Computed values

| Formula | System | Functional | Remark | Common logarithm of the forward reaction rate coefficient (per second, from the adsorbed state) at 250 °C |
|---|---|---|---|---|
| clean W(110) surface | reaction [C6H5N]H* + Ta(NtBu)(NMe2)3 → [C6H5N]Ta(NtBu)(NMe2)2* + HNMe2 (Ta(NtBu)(NMe2)3 = (tert-butylimido)tris(dimethylamido)tantalum) at a full inhibitor layer of aniline (bound by aniline → C6H6N* + ½ H2; 2.0 per nm²), supercell area 1.48 nm², p$_{gas}$ = 10 Pa | transition-state theory on rev-vdW-DF2//r²SCAN+rVV10 | not checked against measurements; with estimated vibrations | 1.4 |